Calculated properties

| crystal | space group | theory | remark | mixing energy relative to Sn5GeSi4 and Sn5GeC4 in the Imm2 structure [meV/atom] |
|---|---|---|---|---|
| Sn5GeSi2C2 | Cm | LAK | doubtful: it includes the strain energy of another functional's geometry | 76.70 |